DFT results

Formula & Functional & net charge on the Co atom in reactant 1 by Hirshfeld partitioning [e] & Reacting C-H bond distance in reactant 2 [Å] & Mayer's bond order for the reacting carbon-hydrogen bond in the second-listed reactant & Hirshfeld charge at the C center of the second reactant [e] \\
\hline
formation of CoH(CH$_3$)(CO)$_3$ from Co(CO)$_3$ and CH$_4$ by gas-phase oxidative addition & ωB97X-D3(BJ) & 0.06 & 1.10 & 1.00 & -0.17 \\